First-principles data

r²SCAN on r²SCAN+rVV10 geometries predicts that a surface O atom (bonded to 2 Si, and to Hf of the adsorbate; 0.8 Å below the adsorbate-free surface's top heavy atom) beside intact adsorbed Hf(OMe)4 on SiO2 (amorphous, dried, strained and exposed Si, free OH: 1.4/nm²) (adsorbed at an areal density of 0.69/nm²) (remark: one small patch, and a learned potential made the glass; the surface is metastable, as it has a lower form; at best metastable, as a reacted form is lower) has a Bader charge of O (ground state) of -1.52 e and a Bader charge of O (with the core hole, counting its charge) of -0.89 e. r²SCAN on r²SCAN+rVV10 geometries gives a surface O atom (bonded to 3 Al; accepting an H bond from O; 3.0 Å below the adsorbate-free surface's top heavy atom) beside intact adsorbed SiF4 on a-Al2O3 (7.2 OH/nm²) (adsorbed at an areal density of 0.90/nm²) (remark: one small patch, and a learned potential made the glass; the surface is metastable, as it has a lower form; a bond of the surface opens) a Bader charge of O (ground state) of -1.63 e and a Bader charge of O (with the core hole, counting its charge) of -0.93 e.